DFT results

PBE predicts that cubic double perovskite La2CoMnO6 (space group Fm-3m) has a crystal density of 7.11 g/cm³, a formation energy ΔE_cp relative to the most competing phases of 32 meV/atom, an atomisation energy per atom of 6.03 eV/atom and a total DOS at the Fermi energy of 0.25 per eV per atom.

r2SCAN+rVV10 predicts that tetragonal Ta11W3Pt2Se2 (space group P4mm) has a total magnetic moment per atom of 0.0 μB/atom.

r2SCAN gives tetragonal SrLaRu2O6 (space group I4/mmm) a total magnetic moment per atom of 0.3 μB/atom.

PBE predicts that Fe3Sn2F13 (space group C2) has a total magnetic moment per atom of 0.0 μB/atom.

r2SCAN predicts that monoclinic SrMnFeO4 (space group Cc) has an E_form of -2.2 eV/atom.

derived from diffusion Monte Carlo on cohesion (with LDA's fixed nodes, against r2SCAN+rVV10) gives monoclinic barium diselenide (space group C2/c) a downward DMC correction to the cohesive energy of 0.17 eV/atom.

BEEF-vdW predicts that KAg2F7 (space group C2) has a computed smallest valence-to-conduction band separation at the same k-point of 1.33 eV.

r2SCAN gives hexagonal zirconium trihydride (space group P63/mmc) a mean atomic volume of 7 Å^3/atom.